{"formula": "Al6Re", "sg": "No. 63", "case": "0.2 at% Al above stoichiometry", "xc": "PBEsol + dilute-defect thermodynamics", "remark": "the same calculation in r2SCAN missed its lab check on diffusion in compounds", "effective diffusion activation energy, Al vacancy mechanism, c direction, 300 °C, including vacancy formation and migration [eV]": 1.86, "Ea,eff for Al_i-mediated diffusion along [001] at 300 °C (formation + migration) [eV]": 1.57}